First-principles data

rev-vdW-DF2//r2SCAN+rVV10 run on (2×1)-reconstructed Si(100) surface with each dimer atom capped by a single F, etch step (*O)(*Si)(*SiF)SiF + HF(g) → (*O)(*Si)SiF2 + *SiHF (HF breaking the Si-Si dimer bond; O inserted in one of its back bonds), 1.18 nm² surface cell (remark: not checked against measurements) finished: reactant adsorption energy (negative if bound) = -0.30 eV, relative energy of the product (separated reactants = 0) = -1.76 eV